Calculated properties

According to r2SCAN, crystalline TiN on amorphous Al2O3 with 7 O/nm² between them (remark: a learned potential made the glass; this method failed its lab check) has an effective workfunction Φ$_{eff}$ of 5.658 eV.
According to r2SCAN, crystalline vanadium trialuminide in contact with amorphous hafnium oxide, interfacial oxygen 4.5 nm⁻² (remark: a learned potential made the glass; this method failed its lab check) has an effective workfunction Φ$_{eff}$ of 3.551 eV.
At the r2SCAN level, CoMo in contact with amorphous zirconia (remark: a learned potential made the glass; this method failed a lab check: effective work function on HfO₂) shows an effective workfunction Φ$_{eff}$ of 4.124 eV.
At the r2SCAN level, largely disordered NiZr on amorphous ZrO2 with 7 O/nm² between them (remark: a learned potential made the glass; this method failed its lab check) shows an effective workfunction Φ$_{eff}$ of 3.588 eV.
At the r2SCAN level, crystalline iridium in contact with amorphous hafnium oxide, interfacial oxygen 4.5 nm⁻² (remark: a learned potential made the glass; this method failed its lab check) shows an effective workfunction Φ$_{eff}$ of 5.741 eV.
According to r2SCAN, Ga3Ta on amorphous HfSiO4 (remark: a learned potential made the glass; this method failed a lab check: effective work function on HfO₂) has an effective workfunction Φ$_{eff}$ of 4.206 eV.
According to r2SCAN, largely disordered HfLa in contact with amorphous zirconia (remark: a learned potential made the glass; this method failed its lab check) has an effective workfunction Φ$_{eff}$ of 3.477 eV.
At the r2SCAN level, Sb$_{3}$Sr in contact with amorphous zirconia (remark: a learned potential made the glass; this method failed a lab check: effective work function on HfO₂) shows an effective workfunction Φ$_{eff}$ of 3.826 eV.
At the r2SCAN level, crystalline tungsten in contact with amorphous alumina, interfacial oxygen 2 nm⁻² (remark: a learned potential made the glass; this method failed its lab check) shows an effective workfunction Φ$_{eff}$ of 4.270 eV.
At the r2SCAN level, Nb$_{3}$Si in contact with amorphous alumina (remark: a learned potential made the glass; this method failed a lab check: effective work function on HfO₂) shows an effective workfunction Φ$_{eff}$ of 3.973 eV.
At the r2SCAN level, largely disordered PtTi on amorphous HfSiO4 with 4.5 O/nm² between them (remark: a learned potential made the glass; this method failed its lab check) shows an effective workfunction Φ$_{eff}$ of 4.487 eV.
According to r2SCAN, Pb3Tc on amorphous Al2O3 (remark: a learned potential made the glass; this method failed a lab check: effective work function on HfO₂) has an effective workfunction Φ$_{eff}$ of 4.112 eV.